- CaGeO3 perovskite (space group Pnma), Zn substituting for Ge, 1 in 8: DD-r2SCANH calculated largest gap near E_F 3.843 eV, calculated highest occupied to lowest unoccupied eigenvalue gap 1.019 eV, net spin magnetization integrated over the cell 2 μ_B, largest atomic spin magnetic moment 0.238 μ_B
- delta′-NbN (space group P63/mmc), Se substituting for N, 1 in 18: vdW-DF3-opt1 substitution energy 5.85 eV
- monoclinic Pt₃AgCu₈ intermetallic (space group C2/m), (001) slab, 12.8 Å film: vdW-DF2 (remark: doubtful) density of states N(E) averaged over approximately E_F ± 0.2 eV 0.345 states/eV per atom
- monoclinic SrB₂S₄ (space group Cc), substitutional N impurity at the S site (site 2 of 4), 1 in 24: DFT-HSE06 substitution energy 1.79 eV
- rhombohedral Pt₄Ag intermetallic (space group R3̄m), (101̄1) slab, 9.5 Å film: DFT-HSE06 E_vac − E_F 5.28 eV
- monoclinic FeCo₄Ir₇ intermetallic (space group P2/m): HSEsol density of states N(E) averaged over approximately E_F ± 0.4 eV 0.558 states/eV per atom, spin polarization ratio near the Fermi energy 10.64 %, largest atomic spin magnetic moment 3.528 μ_B, enthalpy of mixing ΔH_mix from the Cmmm end members Fe₅Ir₇ and Co₅Ir₇ -34.59 meV/atom
- trigonal Hf₄Ti₂CN₅ (space group P3m1), neutral N vacancy (site 1 of 5), 48-atom cell: DFT-HSE06 density of states N(E) averaged over approximately E_F ± 0.4 eV 0.263 states/eV per atom
- orthorhombic Fe₆Co₆NiPt intermetallic (space group Amm2): DFT-r2SCAN V/N 11.7 Å³ per atom
- trigonal titanium tantalum carbide (TiTaC) (space group P3m1), (112̄0) slab, 7.6 Å film: DFT-r2SCAN E_vac − E_F 3.33 eV
- trigonal Hf₅TiC₃N₃ (space group P3m1), substitutional O impurity at the C site (site 1 of 3), 1 in 9: HSEsol density of states N(E) averaged over approximately E_F ± 0.4 eV 0.226 states/eV per atom
- trigonal TlMnSbI₆(112̄0) surface (space group P312), 3.8 Å film: DFT-PBEsol IP 5.76 eV
- monoclinic Ni₇PdAu₆Al₂ intermetallic (space group C2): PET-OMat-S (machine-learned potential) K_0 161 GPa